crystal & case & theory & remark & m$_{sph}$ of the departing fragment at t = 176.8 fs [μB] & m$_{sph}$ of the departing fragment at t = 222.08 fs [μB] & m$_{sph}$ of the departing fragment at t = 273.07 fs [μB] & m$_{sph}$ of the departing fragment at t = 337.57 fs [μB] & m$_{sph}$ of the departing fragment at t = 406.41 fs [μB] \\
\hline
aminated monoclinic HfO2(001), with 3.8 bridging NH2 and 3.8 bridging OH per nm² & recoil ejection of Hf(NH2) from the surface, kick along the outward normal to the group Hf(NH2) as a whole with ligands that it shared with its neighbours, which has 5 Hf-O and 1 N-Hf bonds to the surface and whose Hf lies 2.15 Å below the highest atom, 1.06 nm² cell at 0 K, one trajectory after a recoil of 14.65 eV, the departing fragment being the kicked atoms with any ligands that hung on them, less any that have broken away & r2SCAN molecular dynamics & may be off, as the trajectory didn't conserve energy well & 0.00 & 0.00 & 0.00 & 0.00 & 0.00 \\